We ran B3LYP-D4/C-PCM on the earliest intermediate in the cleavage of the Zr-O bond joining Zr(OH)3 to OZr(OH)3 (a ZrO2 cluster model) by aqueous HF2⁻ accompanied by NH4⁺ (3 further explicit waters, etchant at 1 mol/L, its parts already together, a path on which the metal first binds the new group; at this point: with the bond whole and a new group other than water on the metal) and found that its angle subtended at the central atom by the added group and the leaving group is 103 deg.